Simulation summary

MoRh2Co (space group I4/mmm), (100)-oriented surface, 3.8-Å-thick slab by DFT (LDA) -> E_vac − EF 4.74 eV
MnCoP6 (space group C2/m), neutral Co on the Mn site (Co_Mn), 32-atom supercell, elemental reference states by hybrid DFT (HSE06) (remark: doubtful: it includes the strain energy of another functional's geometry) -> formation enthalpy -1.51 eV
CaScSe2 (space group P4/nmm), (100)-oriented surface, 9.9-Å-thick slab by r2SCAN+rVV10 -> surface energy 1.01 J/m²
AgNCO (space group R-3), Fe substituting for Ag, 1 in 6 by DFT-PBEsol (remark: doubtful: the cell isn't fully relaxed) -> substitution energy E_sub 0.64 eV
Ti2MoPd (space group Fm-3m), neutral Pd vacancy (V_Pd), 32-atom host supercell by mBEEF -> N(E) within ~0.4 eV of EF 0.590 states/eV per atom
MoPt2SiGe2 (space group Pmc21), (010)-oriented surface, 9.3-Å-thick slab by r2SCAN+rVV10+SOC -> E_vac − EF 4.40 eV
Co3Sn7 (space group Im-3m), neutral Sn vacancy (V_Sn) (7-fold site), Co-rich case, periodic cell with 40 atoms by TPSS (remark: doubtful: it includes the strain energy of another functional's geometry) -> formation enthalpy -0.12 eV
Co2PtNi3Al6 (space group P2/m) by r2SCAN+rVV10 -> theoretical energy band gap 0.00 eV
Co5Cu3Al2 (space group Pm) by DFT-PBEsol -> magnetization M 0.65 μB/atom
Ag2CdGeS4 (space group Pmn21), Sn substituting for Ge, 1 in 4 by MACE-MPA-0+D3(BJ) (machine-learned potential) -> substitution energy E_sub 0.02 eV
CdZn2Se3 (space group P31m), (10-10)-oriented surface, 12.2-Å-thick slab by r2SCAN+D3(BJ)-ATM -> surface energy 0.44 J/m²
wurtzite CdTe (space group P63mc), Sn substituting for Te, 1 in 18 by DD-r2SCANH -> total spin moment per cell 2 Bohr magnetons, largest local magnetic moment (spin contribution) 0.468 Bohr magnetons
Cu2HgGeS3Te (space group Cm), (010) surface, 7.9 Å film by BEEF-vdW -> EA 4.50 eV
digallium pentatelluride (space group I4/m) by PET-OMat-S (machine-learned potential) -> stiffness matrix element C44 15.75 GPa, isotropic Poisson ratio (VRH) 0.107, longitudinal wave velocity of the polycrystalline aggregate 2.583 km s⁻¹, aggregate shear-wave velocity VS 1.714 km s⁻¹, Debye temperature from elastic constants 172.4 K
Y7Ir2Te2 (space group Imm2) by N12 -> theoretical energy band gap 0.00 eV
RhNi3Al4 (space group P4/mmm), (110)-oriented surface, 10.2-Å-thick slab by DFT (r2SCAN) -> surface energy 1.81 J/m²
YNi4GaAl2 (space group R-3m) by DFT-PBEsol (remark: doubtful: the average over energy may be far from the value at the Fermi level itself, and can even change the other way) -> N(E) within ~0.4 eV of EF 0.510 states/eV per atom
Ni2AlP (space group P21/c), (001)-oriented surface, 7.8-Å-thick slab by DFT (LDA) -> theoretical energy band gap 0.00 eV
Cd2HgS3 (space group P3m1), (11-20) surface, 6.2 Å film by SCAN -> theoretical energy band gap 1.67 eV
Sr2CuO3 (space group Immm) by r2SCAN+rVV10 -> N(E) within ~0.4 eV of EF 0.126 states/eV per atom
Y3Au2Ga (space group P4/mmm) by PET-OMat-S (machine-learned potential) -> bulk modulus K 74 GPa
Bi2Sb2SeTe5 (space group C2/m), Mn replacing Bi (Mn_Bi), 1-in-6 replacement by HSE06+D3(BJ) (remark: doubtful: the moment doesn't fit the electron count, so bands are partly filled on this k-mesh) -> theoretical largest energy gap near the Fermi level 0.700 eV, theoretical energy separation between the highest filled and lowest empty states 0.000 eV, total spin moment per cell 4.499 Bohr magnetons, largest local magnetic moment (spin contribution) 4.419 Bohr magnetons
Ga4AlP2Sb3 (space group Cm), Se replacing P (Se_P) (next to 1 Al and 3 Ga), 1-in-6 replacement by DFT (r2SCAN) -> a-axis length 7.284 Å, cell length b 4.209 Å, c 17.03 Å, average bond length at the dopant site (4 nearest neighbors) 2.640 Å, lattice volume change on a per-atom basis 1.659 %
BeHg3Te4 (space group Amm2) by hybrid DFT (HSE06) -> theoretical largest energy gap near the Fermi level 0.611 eV, theoretical energy separation between the highest filled and lowest empty states 0.611 eV